Simulation summary

PtAlMn<sub>2</sub> (#123); r2SCAN (remark: not the ground state); bulk modulus B<sub>0</sub>: 148 GPa
CoPb<sub>2</sub>PO<sub>6</sub> (#225); PBEsol; net magnetic moment μ: 0.4 Bohr magnetons per atom
SnInAg (#216), on the lattice of CuInSn; PET-OMat-S (machine-learned potential); bulk modulus B<sub>0</sub>: 118 GPa
Ge<sub>3</sub>Te<sub>4</sub> (#166), at 3 GPa; rev-vdW-DF2; calculated band gap E<sub>g</sub>: 0.0 eV